Computed values

rev-vdW-DF2 gives the reaction Ir(MeCp)(cod)* → Ir(MeCp)* + cod* on Ir(211) (cod: 1,5-cyclooctadiene) (remark: DFT didn't follow the whole path; an earlier saddle may be higher) a breaking Ir-C bond distance at the TS of 3.24 Å, an abs(ν_imag) at the TS, rigid slab of 91 cm⁻¹, a transition-state net Bader charge of the adsorbate of -0.31 e and a zero-point energy correction to the forward activation energy of -0.07 eV.